Calculated properties

According to RPBE ΔSCF on r2SCAN+rVV10 geometries, a C atom (in C2H3O; bonded to 3 H and C) of reacted MeCHO (split into C2H3O (on Ru) and H (on Ru)) on pristine ruthenium (0001) substrate (coverage 0.99 per nm²) (remark: other products may be lower) has a C 1s binding energy (referenced to the Fermi level, calibrated to one measured line) of 284.45 eV. According to HSE06 ΔSCF on r2SCAN+rVV10 geometries, a C atom (bonded to 3 H and C; 2.7 Å above the adsorbate-free surface's top heavy atom) of intact adsorbed Ru(EtCp)2 on bare α-Al2O3(0001) (coverage 0.73 per nm²) (remark: its lab check passed, but had no case like this) has a C 1s core-level binding energy (CLBE, from the surface's pre-adsorption vacuum level, aligned to one measured peak) of 290.70 eV. According to PBEsol ΔSCF on r2SCAN+rVV10 geometries, a C atom (in C2H6N; bonded to 3 H and N; one of 2 alike) of the adsorbed product of the step Hf(NMe2)4 → Hf(NMe2)3* + NMe2* on bare Mo(110) (coverage 0.89 per nm²) (remark: its lab check passed, but had no case like this; the product may have lower forms) has a C 1s binding energy (referenced to the Fermi level, calibrated to one measured line) of 285.35 eV. According to r2SCAN ΔSCF on r2SCAN+rVV10 geometries, a C atom (in C5H5Hf; bonded to H, 2 C and Hf; one of 5 alike) of the adsorbed product of the step O-H* + (O)2Hf(C5H5)(NMe2)* → (O)3Hf(C5H5)* + HNMe2 (earlier: HfCp(NMe2)3 binds at O-H and loses NMe2 as HNMe2, then the grafted group loses NMe2 as HNMe2 to another O-H) on hydroxylated monoclinic HfO2(-111), with 2.3 terminal OH and 2.3 bridging OH per nm² (coverage 0.76 per nm²) (remark: its lab check passed, but had no case like this; the product may have lower forms) has a C 1s core-level binding energy (CLBE, from the surface's pre-adsorption vacuum level, aligned to one measured peak) of 290.09 eV. At the PBEsol ΔSCF on r2SCAN+rVV10 geometries level, a C atom (in C2H6GaO3; bonded to 3 H and Ga) of the adsorbed product of the step O-GaMe2* + O3 → O-GaMe(CH2-OOOH)* (earlier: GaMe3 binds at O-H and loses Me as CH4) on α-cristobalite SiO2(101) with 4.9 single silanols per nm² (coverage 0.61 per nm²) (remark: its lab check passed, but had no case like this; the product may have lower forms) shows a C 1s core-level binding energy (CLBE, from the surface's pre-adsorption vacuum level, aligned to one measured peak) of 289.50 eV. At the RPBE ΔSCF on r2SCAN+rVV10 geometries level, a C atom (in C4H4S; bonded to H and 2 C, and to Al and Ru of the surface) of reacted thiophene (rearranged) on clean (110)-oriented RuAl surface (coverage 1.00 per nm²) (remark: its lab check passed, but had no case like this; other products may be lower) shows a C 1s binding energy (referenced to the Fermi level, calibrated to one measured line) of 284.54 eV. According to RPBE ΔSCF on r2SCAN+rVV10 geometries, a C atom (in C5H5; bonded to H and 2 C, and to Co of the surface; one of 5 alike) of reacted MgCp2 (split into C5H5Mg (on Co) and C5H5 (on Co)) on pristine cobalt (0001) substrate (coverage 1.19 per nm²) (remark: its lab check passed, but had no case like this; other products may be lower) has a C 1s binding energy (referenced to the Fermi level, calibrated to one measured line) of 284.01 eV. At the r2SCAN ΔSCF on r2SCAN+rVV10 geometries level, a C atom (in C3CoNO4; bonded to O and Co; one of 3 alike) of reacted Co(CO)3(NO) (inserted into a surface Si-Si bond) on H-covered Si(100)-p(2×1) with all dimers doubly occupied (one H per dimer Si) (coverage 0.85 per nm²) (remark: its lab check passed, but had no case like this; other products may be lower; less sure, as electrons probably drifted into a level that the hole pulls down) shows a C 1s core-level binding energy (CLBE, from the surface's pre-adsorption vacuum level, aligned to one measured peak) of 291.53 eV.